Calculated properties

compound  symmetry  method  single-crystal elastic constant C44 [GPa]  Poisson's ratio νH in the Hill approximation
SiCl3  R-3  PET-OMat-S+D3(BJ) (machine-learned potential)  0.45  0.342